compound & space group & method & ΔEf [eV/atom] \\
\hline
InZr4C2P & P-6m2, hexagonal & r²SCAN & -1.02 \\